DFT results

first intermediate in the aqueous cleavage of the Ge-Ge bond of GeF3-GeH3 (a cluster model of germanium) by water, 3 further explicit waters, in pure water, associative path; at this point: adduct by ωB97M-V/SMD//B3LYP-D4 => Ge-Ge Wiberg bond order (bond to the leaving group) 0.90, intrinsic atomic orbital charge on the central Ge 1.45 e, intrinsic atomic orbital charge on the leaving Ge 0.30 e, Ge-O Wiberg bond order (new bond) 0.37
the first transition state in the aqueous cleavage of the Ge-Ge bond of Ge(GeH3)3-GeH3 (a cluster model of germanium) by OH⁻, 3 further explicit waters, etchant at 1 mol/L, direct path with no adduct; at this point: Ge-O forms, Ge-Ge breaks and H transfer by ωB97M-V/SMD//B3LYP-D4 => Ge-Ge Wiberg bond order (bond to the leaving group) 0.59, intrinsic atomic orbital charge on the central Ge 0.23 e, intrinsic atomic orbital charge on the leaving Ge -0.10 e, Ge-O Wiberg bond order (forming bond) 0.36
the first transition state in the aqueous cleavage of the Ge-Ge bond of Ge(OH)3-GeH3 (a cluster model of germanium) by HF2⁻, 3 further explicit waters, etchant at 1 mol/L, associative path; at this point: Ge-F forms by ωB97M-V/SMD//B3LYP-D4 => Ge-Ge Wiberg bond order (bond to the leaving group) 0.91, intrinsic atomic orbital charge on the central Ge 1.34 e, intrinsic atomic orbital charge on the leaving Ge 0.28 e, Ge-F Wiberg bond order (forming bond) 0.10
Ge(OGeH3)3–GeH3 in aqueous solution, prior to attack on the bond marked by the dash by ωB97M-V/SMD//B3LYP-D4 => Ge-Ge Wiberg bond order (bond to the leaving group) 0.91, intrinsic atomic orbital charge on the central Ge 1.32 e, intrinsic atomic orbital charge on the leaving Ge 0.29 e, HOMO energy -9.832 eV, LUMO energy (may be a diffuse state) 0.887 eV
second transition state in the aqueous cleavage of the Ge-Ge bond of GeH(OH)2-GeH3 (a cluster model of germanium) by HF2⁻, 3 further explicit waters, etchant at 1 mol/L, associative path; at this point: Ge-Ge breaks by ωB97M-V/SMD//B3LYP-D4 => Ge-Ge Wiberg bond order (bond to the leaving group) 0.11, intrinsic atomic orbital charge on the central Ge 1.51 e, intrinsic atomic orbital charge on the leaving Ge -0.37 e
the intermediate in the aqueous cleavage of the Ge-Ge bond of Ge(GeH3)(OH)2-GeH3 (a cluster model of germanium) by two HF, 3 further explicit waters, etchant at 1 mol/L, its parts already together, associative path; at this point: adduct by ωB97M-V/SMD//B3LYP-D4 => Ge-Ge Wiberg bond order (bond to the leaving group) 0.93, intrinsic atomic orbital charge on the central Ge 0.96 e, intrinsic atomic orbital charge on the leaving Ge 0.26 e, Ge-F Wiberg bond order (new bond) 0.40
second intermediate in the aqueous cleavage of the Ge-Ge bond of Ge(GeH3)F2-GeH3 (a cluster model of germanium) by F⁻, 3 further explicit waters, etchant at 1 mol/L, associative path; at this point: adduct by ωB97M-V/SMD//B3LYP-D4 => Ge-Ge Wiberg bond order (bond to the leaving group) 0.85, intrinsic atomic orbital charge on the central Ge 1.12 e, intrinsic atomic orbital charge on the leaving Ge 0.17 e, Ge-O Wiberg bond order (new bond) 0.24
the intermediate in the aqueous cleavage of the Ge-Ge bond of GeH3-GeH3 (a cluster model of germanium) by HF2⁻, 3 further explicit waters, etchant at 1 mol/L, direct path with no adduct; at this point: with the bond broken and a new group on the center by ωB97M-V/SMD//B3LYP-D4 => Ge-Ge Wiberg bond order (bond to the leaving group) 0.09, intrinsic atomic orbital charge on the central Ge 0.79 e, intrinsic atomic orbital charge on the leaving Ge -0.31 e, Ge-F Wiberg bond order (new bond) 0.47
first transition state in the aqueous cleavage of the Ge-Ge bond of GeH2(GeH3)-GeH3 (a cluster model of germanium) by H3PO4, 3 further explicit waters, etchant at 1 mol/L, direct path with no adduct; at this point: Ge-O forms, Ge-Ge breaks and H transfer by ωB97M-V/SMD//B3LYP-D4 => Ge-Ge Wiberg bond order (bond to the leaving group) 0.07, intrinsic atomic orbital charge on the central Ge 0.64 e, intrinsic atomic orbital charge on the leaving Ge -0.39 e, Ge-O Wiberg bond order (forming bond) 0.57
transition state in the aqueous cleavage of the Ge-Ge bond of GeH2(GeH3)-GeH3 (a cluster model of germanium) by HF2⁻, 3 further explicit waters, etchant at 1 mol/L, direct path with no adduct; at this point: Ge-F forms, Ge-Ge breaks and H transfer by ωB97M-V/SMD//B3LYP-D4 => Ge-Ge Wiberg bond order (bond to the leaving group) 0.49, intrinsic atomic orbital charge on the central Ge 0.52 e, intrinsic atomic orbital charge on the leaving Ge -0.16 e, Ge-F Wiberg bond order (forming bond) 0.35
second transition state in the aqueous oxidation of the Ge-Ge bond of Ge(OH)3-GeH3 (a cluster model of germanium) by H2O2, 3 further explicit waters, etchant at 1 mol/L, multistep oxidation; at this point: Ge-O forms, Ge-Ge breaks and O-O breaks by ωB97M-V/SMD//B3LYP-D4 => Ge-Ge Wiberg bond order (bond to the leaving group) 0.69, intrinsic atomic orbital charge on the central Ge 1.40 e, intrinsic atomic orbital charge on the leaving Ge 0.30 e
second transition state in the aqueous oxidation of the Ge-Ge bond of Ge(OH)3-GeH3 (a cluster model of germanium) by peracetic acid, 3 further explicit waters, etchant at 1 mol/L, multistep oxidation; at this point: Ge-O forms, Ge-Ge breaks and O-O breaks by ωB97M-V/SMD//B3LYP-D4 => Ge-Ge Wiberg bond order (bond to the leaving group) 0.63, intrinsic atomic orbital charge on the central Ge 1.43 e, intrinsic atomic orbital charge on the leaving Ge 0.28 e
first intermediate in the aqueous cleavage of the Ge-Ge bond of GeH(OH)2-GeH3 (a cluster model of germanium) by F⁻, 3 further explicit waters, etchant at 1 mol/L, associative path; at this point: adduct by ωB97M-V/SMD//B3LYP-D4 => Ge-Ge Wiberg bond order (bond to the leaving group) 0.93, intrinsic atomic orbital charge on the central Ge 1.05 e, intrinsic atomic orbital charge on the leaving Ge 0.25 e, Ge-F Wiberg bond order (new bond) 0.30
the third transition state in the aqueous oxidation of the Ge-Ge bond of GeF3-GeH3 (a cluster model of germanium) by HO2⁻, 3 further explicit waters, etchant at 1 mol/L, multistep oxidation; at this point: Ge-O breaks and 2 H transfers by ωB97M-V/SMD//B3LYP-D4 => Ge-Ge Wiberg bond order (bond to the leaving group) 0.87, intrinsic atomic orbital charge on the central Ge 1.43 e, intrinsic atomic orbital charge on the leaving Ge 0.20 e
first transition state in the aqueous cleavage of the Ge-Ge bond of GeH2(GeH3)-GeH3 (a cluster model of germanium) by water (helped by H3PO4), 3 further explicit waters, etchant at 1 mol/L, direct path with no adduct; at this point: Ge-O forms and Ge-Ge breaks by ωB97M-V/SMD//B3LYP-D4 => Ge-Ge Wiberg bond order (bond to the leaving group) 0.07, intrinsic atomic orbital charge on the central Ge 0.62 e, intrinsic atomic orbital charge on the leaving Ge -0.38 e, Ge-O Wiberg bond order (forming bond) 0.54
the first intermediate in the aqueous cleavage of the Ge-Ge bond of GeF3-GeH3 (a cluster model of germanium) by HF2⁻, 3 further explicit waters, etchant at 1 mol/L, associative path; at this point: adduct by ωB97M-V/SMD//B3LYP-D4 => Ge-Ge Wiberg bond order (bond to the leaving group) 0.91, intrinsic atomic orbital charge on the central Ge 1.47 e, intrinsic atomic orbital charge on the leaving Ge 0.30 e